DFT results

| Compound | Space group | Theory | RPA relative energy of the zinc-blende phase [meV atom⁻¹] | abs(ΔE_RPA) relative to the zincblende (ZB) phase [meV atom⁻¹] |
|---|---|---|---|---|
| actinium antimonide AcSb | Fm-3m, no. 225 | the RPA on a second structure type (on r2SCAN's orbitals) | 587 | 587 |